Computed values

Task: estimate the r2SCAN result for Hf on Zr's site in ZrSiO4 in I41/amd (remark: this charge state isn't settled).
Answer: distance between Hf and its nearest neighbor O in the +1 charge state 2.08 Å and displacement of Hf from the lattice site in charge state +1 0.06 Å

Q: What does r2SCAN give for Hf on Ga's site in ZnInGaO4 in R3m?
A: The distance between Hf and its nearest neighbor O in the +1 charge state is 1.97 Å and the displacement of Hf from the lattice site in charge state +1 is 0.01 Å.

Q: What does r2SCAN give for Sn-site Hf in ordered inverse spinel Zn2SnO4 in P4_122 (remark: this charge state isn't settled)?
A: The distance between Hf and its nearest neighbor O in the +1 charge state is 1.98 Å and the displacement of Hf from the lattice site in charge state +1 is 0.13 Å.

Task: estimate the HSE06 result for Hf on Sr's site in cubic SrTiO3 in Pm-3m.
Answer: distance between Hf and its nearest neighbor O in the +2 charge state 2.03 Å and displacement of Hf from the lattice site in charge state +2 0.77 Å

Q: What does DD-RSH-CAM give for Pb-site Hf in Pb2ZrTiO6 in R3m (lattice site of multiplicity 3 and Wyckoff letter a, bonded to 9 O, bond lengths averaging 2.77 Å)?
A: The distance between Hf and its nearest neighbor O in the +2 charge state is 1.96 Å, the displacement of Hf from the lattice site in charge state +2 is 0.69 Å, the distance between Hf and its nearest neighbor O in the +1 charge state is 1.98 Å and the displacement of Hf from the lattice site in charge state +1 is 0.68 Å.

Q: What does HSE06 give for Be-site Hf in wurtzite BeO?
A: The distance between Hf and its nearest neighbor O in the +2 charge state is 1.91 Å, the displacement of Hf from the lattice site in charge state +2 is 0.15 Å, the distance between Hf and its nearest neighbor O in the +1 charge state is 1.93 Å, the displacement of Hf from the lattice site in charge state +1 is 0.25 Å, the distance between Hf and its nearest neighbor O in the 0 charge state is 2.02 Å and the displacement of Hf from the lattice site in charge state 0 is 0.32 Å.

Task: estimate the r2SCAN result for Hf on Li's site in ferroelectric LiTaO3 in R3c.
Answer: distance between Hf and its nearest neighbor O in the +3 charge state 2.02 Å and displacement of Hf from the lattice site in charge state +3 0.02 Å